[r2SCAN] In₁₂La₃Pd (space group P4/mmm, tetragonal): mean Bader basin volume (La) = 23.9 Å³, mean Bader basin volume (Pd) = 21.9 Å³, mean Bader basin volume (In) = 26.3 Å³
[r2SCAN+rVV10] squaric acid (C₄H₂O₄): mean Bader basin volume (C) = 7.2 Å³, mean Bader basin volume (H) = 1.2 Å³, mean Bader basin volume (O) = 15.4 Å³
[r2SCAN] Hf₄NiP (space group P4/mcc, tetragonal): mean Bader basin volume (Hf) = 17.4 Å³, mean Bader basin volume (Ni) = 17.8 Å³, mean Bader basin volume (P) = 19.4 Å³
[r2SCAN+rVV10] Rh2AsTe (space group P4mm): mean Bader basin volume (Rh) = 18.2 Å³, mean Bader basin volume (As) = 22.3 Å³, mean Bader basin volume (Te) = 28.4 Å³
[r2SCAN] MoN₂OSr (space group Pmc2₁, orthorhombic): mean Bader basin volume (Sr) = 16.2 Å³, mean Bader basin volume (Mo) = 10.3 Å³, mean Bader basin volume (O) = 13.4 Å³, mean Bader basin volume (N) = 14.2 Å³
[r2SCAN+rVV10] C₁₂H₁₀Cl₂Cu₂N₂ (space group P2₁/c, monoclinic): mean Bader basin volume (N) = 12.9 Å³, mean Bader basin volume (H) = 5.9 Å³, mean Bader basin volume (Cu) = 13.7 Å³, mean Bader basin volume (C) = 10.0 Å³, mean Bader basin volume (Cl) = 27.7 Å³
[r2SCAN] Al₆PdRu₅ (space group Immm, orthorhombic): mean Bader basin volume (Ru) = 22.0 Å³, mean Bader basin volume (Pd) = 19.7 Å³, mean Bader basin volume (Al) = 5.1 Å³
[r2SCAN] FIrLaP (space group P4/nmm, tetragonal): mean Bader basin volume (La) = 19.5 Å³, mean Bader basin volume (Ir) = 17.5 Å³, mean Bader basin volume (P) = 18.0 Å³, mean Bader basin volume (F) = 12.9 Å³
[r2SCAN+rVV10] LiPaSe₄Zr (space group Imma, orthorhombic): mean Bader basin volume (Li) = 3.9 Å³, mean Bader basin volume (Pa) = 21.2 Å³, mean Bader basin volume (Zr) = 14.6 Å³, mean Bader basin volume (Se) = 35.5 Å³
[r2SCAN+rVV10] Cl₈H₂NbTl (space group P1̄, triclinic): mean Bader basin volume (Tl) = 30.0 Å³, mean Bader basin volume (Nb) = 10.7 Å³, mean Bader basin volume (H) = 3.7 Å³, mean Bader basin volume (Cl) = 29.7 Å³
[r2SCAN] As₄AuIr₃La₂ (space group P4̄m2, tetragonal): mean Bader basin volume (La) = 20.8 Å³, mean Bader basin volume (Ir) = 21.0 Å³, mean Bader basin volume (Au) = 20.5 Å³, mean Bader basin volume (As) = 17.2 Å³
[r2SCAN] Ga₁₂Ho₄Ni (space group Im3̄m, cubic): mean Bader basin volume (Ho) = 16.1 Å³, mean Bader basin volume (Ni) = 15.0 Å³, mean Bader basin volume (Ga) = 18.8 Å³
[r2SCAN] Rh2Bi3 (space group R-3c): mean Bader basin volume (Rh) = 19.8 Å³, mean Bader basin volume (Bi) = 27.0 Å³
[r2SCAN+rVV10] Sr2PbI6 (space group C2/m): mean Bader basin volume (Sr) = 20.4 Å³, mean Bader basin volume (Pb) = 27.0 Å³, mean Bader basin volume (I) = 54.3 Å³
[r2SCAN+rVV10] HgIn4I2Cl2 (space group C2/m): mean Bader basin volume (Hg) = 34.5 Å³, mean Bader basin volume (In) = 26.9 Å³, mean Bader basin volume (I) = 44.4 Å³, mean Bader basin volume (Cl) = 31.6 Å³
[r2SCAN] V5W5Si6 (space group Cm): mean Bader basin volume (V) = 10.2 Å³, mean Bader basin volume (W) = 15.6 Å³, mean Bader basin volume (Si) = 14.9 Å³